Calculated properties

| compound | space group | system | functional | calculated band gap [eV] | measured |
|---|---|---|---|---|---|
| Mg6IrPd2 | P-3m1 | (10-10) surface, 7.9 Å film | HSE06 | 0.00 | - |
| GaBN2 | P3m1 | - | HSE06 | 4.91 | - |
| Ba4N2HBr(11-20) | R-3m | 8.0 Å film | r2SCAN+D3(BJ)-ATM | 1.25 | - |
| RbSnCl2I(110) | P21/m | 9.2 Å film | r2SCAN+D3(BJ)-ATM | 3.56 | - |
| Co3Pd | I4/mmm | - | LDA | 0.00 | - |
| CaMgGe | Pnma | - | GW (G₀W₀@r2SCAN) | 0.29 | - |
| TaMo4S10 | Cm | isolated sheet, 1 layer | HSE06+D3(BJ) | 0.00 | - |
| MgTiN2 | R-3m | (11-20) surface, 13.5 Å film | LDA | 0.56 | - |
| TiSnO4 | I41md | - | r2SCAN0 | 4.59 | - |
| wurtzite aluminum phosphide(11-20) | P63mc | 15.4 Å film | PBEsol | 1.76 | bulk AlP (F-43m): band gap = 2.45 eV (300 K) |
| Ca2Pb4TeSe3S2 | Pmm2 | - | r2SCAN-L | 1.08 | - |
| Mg4NbRh5(101) | P4/mmm | 12.2 Å film | HSE06 | 0.00 | - |